DFT results

With DFT-PBEsol, we obtain for half-Heusler AsIrZr a compression modulus of 173 GPa. With PET-OMat-S (machine-learned potential), we obtain for Cl$_{6}$Cs$_{2}$GaLi (P-3m1) (remark: without LO-TO splitting) a highest-frequency Γ mode without LO–TO splitting of 325 1/cm. Calculations on Sr2MgSb2 (Cmc21) with DFT-PBEsol yield a mean atomic volume of 33.0 Å³/atom. With DFT-PBEsol, we obtain for HfTaWMo (Pmmm) (remark: without LO-TO splitting) a highest-frequency Γ mode without LO–TO splitting of 209 1/cm. Calculations on Ti2V3S4Se6 (P3m1) with r²SCAN+rVV10 yield a density of states N(E) averaged over approximately E$_{F}$ ± 0.4 eV of 0.462 states/eV per atom, a spin polarization around the Fermi energy of 63.77 %, a modulus of rigidity (Hill average) of 20.45 GPa, an aggregate Young's modulus Y (VRH) of 52.19 GPa, an elastic stiffness constant C$_{11}$ of 104.9 GPa and an elastic stiffness constant C$_{12}$ of 51.32 GPa. Calculations on AlAs$_{2}$Ga$_{3}$P$_{2}$ (Fmm2) (+5.4% shear strain between [010] and [001]) with GFN1-xTB (tight binding) yield a total energy per atom referenced to zero strain of 8.664 meV per atom and a shearing stress of 2.317 GPa. Calculations on BaCuMg$_{2}$ (R3m) (on the lattice of BaMg2Au) with DFT-r2SCAN yield an avg. NN distance r$_{NN}$ of 2.944 Å and a mean Cu-site bond distance (CN = 7) of 2.912 Å. With PBEsol+DMFT, we obtain for Rh$_{2}$TaZr (P4/mmm) a largest screened d-shell local moment in the paramagnetic phase of 0.057 μ_B, a maximum short-time (τ = 0) d-shell moment of 1.251 μ_B and a quasiparticle mass enhancement of 1.062. Calculations on AsCuHg (P6$_{3}$mc) with DFT-PBEsol yield a calculated E$_{gap}$ of 0.00 eV. With DFT-HSE06, we obtain for Nb$_{3}$Rh (Pm-3n) (-1% uniaxial strain along [110]) a density of states N(E) averaged over approximately E$_{F}$ ± 0.2 eV of 0.390 states/eV per atom, a total energy per atom referenced to zero strain of 1.238 meV per atom and a uniaxial stress (tension positive) of -2.405 GPa. Calculations on O$_{5}$SrWZn (C2/c) with DFT-r2SCAN (remark: without LO-TO splitting) yield a highest-frequency Γ mode without LO–TO splitting of 925 1/cm. With DFT-r2SCAN, we obtain for Nb$_{2}$TaW$_{3}$ (P4/mmm) (remark: without LO-TO splitting) a highest-frequency Γ mode without LO–TO splitting of 249 1/cm.